DFT results

VWN (P4/nmm); r2SCAN meta-GGA; Re εr at 633 nm wavelength: 12; ε″(633 nm): 24
Sr2Pd3BiSb4 (P-4m2); r²SCAN+rVV10; Re εr at 633 nm wavelength: 4.1; ε″(633 nm): 17
Sr3Mg2Ag4 (C2/m); r2SCAN meta-GGA; Re εr at 633 nm wavelength: -11; ε″(633 nm): 7.6
Mo2FeNi3 (P63/mmc); r2SCAN meta-GGA; Re εr at 633 nm wavelength: -4.4; ε″(633 nm): 38
La6RuGe2 (P-62m); r2SCAN meta-GGA; Re εr at 633 nm wavelength: 3.3; ε″(633 nm): 22
Sr2Cu3AuSb4 (P-4m2); r2SCAN meta-GGA; Re εr at 633 nm wavelength: 9.9; ε″(633 nm): 9.8
Ca3Zn4Si2 (C2/m); r2SCAN meta-GGA; Re εr at 633 nm wavelength: -4.9; ε″(633 nm): 18
La3Sc2S7 (C2/m); r2SCAN meta-GGA; Re εr at 633 nm wavelength: 5.9; ε″(633 nm): 0.41
MnFeRuSi (F-43m); r2SCAN meta-GGA; Re εr at 633 nm wavelength: 12; ε″(633 nm): 23
Y2Ir4AlSn3 (P-4m2); r2SCAN meta-GGA; Re εr at 633 nm wavelength: 0.51; ε″(633 nm): 16
Mg3Ni2Zn (Fd-3m); r2SCAN meta-GGA; Re εr at 633 nm wavelength: -13; ε″(633 nm): 21
Sc2AuGe2 (P4/mbm); r2SCAN meta-GGA; Re εr at 633 nm wavelength: 4.7; ε″(633 nm): 22
Rh4IrZn5 (P4/mmm); r2SCAN meta-GGA; Re εr at 633 nm wavelength: -1.4; ε″(633 nm): 8.9
yttrium tetraboride (P4/mbm); r2SCAN meta-GGA; Re εr at 633 nm wavelength: 1.3; ε″(633 nm): 7.4
ZrTl (P4/mmm); r2SCAN meta-GGA; Re εr at 633 nm wavelength: 5.6; ε″(633 nm): 19
LaPtGa4 (Cmcm); r2SCAN meta-GGA; Re εr at 633 nm wavelength: -7.3; ε″(633 nm): 27